Simulation summary

[TASK] interstitial O near the interface of orthorhombic HfO2(100) on amorphous SiO2, 1.2 Å into the amorphous SiO2 from interface 1, bonded to 2 O at charge +2, bonded to 1 Hf + 1 Si at charge -2 (remark: one site in one model; shallow levels aren't counted; includes a wider rearrangement of the stack; the defect moves or rebonds away from this site; its depth differs with its charge): favoured charge state with the Fermi level at the valence band edge of orthorhombic HfO2 = 1 e, stable charge q for E_F at the CBM of orthorhombic HfO2 = -2 e